DFT results

[PBEsol] triclinic SrAuF5 (space group P-1, No. 2): mean clamped-ion dielectric constant = 2.405, static refractive index n(0) averaged over directions = 1.551
[LDA+U] pyrite-type CoPS: mean clamped-ion dielectric constant = 17.76, static refractive index n(0) averaged over directions = 4.214, refractive index difference ne − no = 0.000
[r2SCAN+D3(BJ)] monoclinic Na2HOCl (space group P2_1/m, No. 11): mean clamped-ion dielectric constant = 2.345, static refractive index n(0) averaged over directions = 1.531
[r2SCAN+D3(BJ)] orthorhombic Sc4S4TeSe (space group Imm2, No. 44): mean clamped-ion dielectric constant = 4.846, static refractive index n(0) averaged over directions = 2.201
[PBEsol] triclinic Be2Zn3CdTe6 (space group P1, No. 1): mean clamped-ion dielectric constant = 8.546, static refractive index n(0) averaged over directions = 2.923
[PBEsol] monoclinic CsNaZnO2 (space group C2/c, No. 15): mean clamped-ion dielectric constant = 3.847, static refractive index n(0) averaged over directions = 1.962
[r2SCAN+D3(BJ)-ATM] BeTe (space group F-43m): mean clamped-ion dielectric constant = 6.882, static refractive index n(0) averaged over directions = 2.623, refractive index difference ne − no = 0.000 [experimental value: electronic permittivity 7 (zinc blende, 298 K, infrared reflection), refractive index 2.65 (at 589 nm)]
[r2SCAN+D3(BJ)-ATM] orthorhombic CsRb3Sr2Ca2As4 (space group Fmm2, No. 42): mean clamped-ion dielectric constant = 5.321, static refractive index n(0) averaged over directions = 2.307
[PBEsol] rhombohedral Cd4BeTe5 (space group R3m, No. 160), ε_[0001] = -1%, uniaxial (remark: doubtful): mean clamped-ion dielectric constant = 8.606, static refractive index n(0) averaged over directions = 2.933
[PBEsol] NaAuBaSe2 (space group P2/c): mean clamped-ion dielectric constant = 5.857, static refractive index n(0) averaged over directions = 2.420
[PBEsol] orthorhombic MgZn3SeTe3 (space group Pmm2, No. 25) (remark: doubtful): mean clamped-ion dielectric constant = 7.768, static refractive index n(0) averaged over directions = 2.787
[PBEsol] cubic Na2SrOsO6 (space group Fm-3m, No. 225) (remark: doubtful): mean clamped-ion dielectric constant = 4.593, static refractive index n(0) averaged over directions = 2.143
[PBEsol] Na4Br3Cl (space group Amm2): mean clamped-ion dielectric constant = 2.236, static refractive index n(0) averaged over directions = 1.495
[PBEsol] CaPbO3 (space group C2/m) (remark: doubtful): mean clamped-ion dielectric constant = 5.218, static refractive index n(0) averaged over directions = 2.284
[PBEsol] trigonal TiSi4C5 (space group P3m1, No. 156) (remark: doubtful): mean clamped-ion dielectric constant = 9.858, lattice thermal conductivity (κxx + κyy + κzz)/3 at 300 K = 128.6 W m⁻¹ K⁻¹, lattice thermal conductivity perpendicular to the c axis at 300 K = 175.5 W m⁻¹ K⁻¹, κL,c(300 K) = 34.75 W m⁻¹ K⁻¹, directionally averaged lattice thermal conductivity at 300 K without isotope scattering = 145.5 W m⁻¹ K⁻¹, static refractive index n(0) averaged over directions = 3.140
[PBEsol] monoclinic Sr4BrCl7 (space group Pm, No. 6): mean clamped-ion dielectric constant = 2.890, static refractive index n(0) averaged over directions = 1.700
[r²SCAN] cubic Sr6ZrO8 (space group Fm-3m, No. 225): mean clamped-ion dielectric constant = 3.387, static refractive index n(0) averaged over directions = 1.841, refractive index difference ne − no = 0.000
[PBEsol] B3As2Sb (space group Imm2), +2.4% biaxial strain in the (010) plane (remark: doubtful): mean clamped-ion dielectric constant = 10.86, lattice thermal conductivity (κxx + κyy + κzz)/3 at 300 K = 221.6 W m⁻¹ K⁻¹, directionally averaged lattice thermal conductivity at 300 K without isotope scattering = 267.9 W m⁻¹ K⁻¹, static refractive index n(0) averaged over directions = 3.296
[r²SCAN] tetragonal Mg2GeSiP4 (space group I-4, No. 82): mean clamped-ion dielectric constant = 8.075, static refractive index n(0) averaged over directions = 2.842
[PBEsol] tetragonal K2NaVO8 (space group I-42m, No. 121) (remark: doubtful): mean clamped-ion dielectric constant = 3.034, static refractive index n(0) averaged over directions = 1.742
[r2SCAN+D4] orthorhombic Mg2PAs3 (space group Cmc2_1, No. 36) (remark: doubtful): mean clamped-ion dielectric constant = 9.805, static refractive index n(0) averaged over directions = 3.131
[r2SCAN+D3(BJ)-ATM] K2Li2ZrSe4 (space group C222): mean clamped-ion dielectric constant = 3.838, static refractive index n(0) averaged over directions = 1.959
[PBEsol] Rb2K2Sr3CaBi4 (space group Fmm2) (remark: doubtful): mean clamped-ion dielectric constant = 7.154, static refractive index n(0) averaged over directions = 2.675
[PBEsol+D3(BJ)] rhombohedral AuAlS2 (space group R-3m, No. 166): mean clamped-ion dielectric constant = 8.024, static refractive index n(0) averaged over directions = 2.833, refractive index difference ne − no = 0.388
[PBEsol] tetragonal ZnInGaSe4 (space group I-4, No. 82) (remark: doubtful): mean clamped-ion dielectric constant = 8.252, static refractive index n(0) averaged over directions = 2.873
[r²SCAN] rhombohedral CsI3 (space group R-3m, No. 166): mean clamped-ion dielectric constant = 4.054, static refractive index n(0) averaged over directions = 2.014
[r2SCAN+D4] tetragonal Sr4BaS5 (space group I4/mmm, No. 139): mean clamped-ion dielectric constant = 4.297, static refractive index n(0) averaged over directions = 2.073, refractive index difference ne − no = -0.002
[r²SCAN] Sr2SbBr (space group R-3m): mean clamped-ion dielectric constant = 5.568, static refractive index n(0) averaged over directions = 2.360
[r²SCAN] orthorhombic Ca2ThTe3S (space group Amm2, No. 38): mean clamped-ion dielectric constant = 5.840, static refractive index n(0) averaged over directions = 2.417
[r2SCAN+D3(BJ)] RbK2F3 (space group Immm): mean clamped-ion dielectric constant = 1.941, static refractive index n(0) averaged over directions = 1.393
[r²SCAN] tetragonal BeAg2I4 (space group I-42m, No. 121): mean clamped-ion dielectric constant = 4.168, static refractive index n(0) averaged over directions = 2.042, refractive index difference ne − no = 0.008
[LDA] trigonal Li2ZrF6 (space group P-31m, No. 162): mean clamped-ion dielectric constant = 2.379, static refractive index n(0) averaged over directions = 1.542, refractive index difference ne − no = 0.010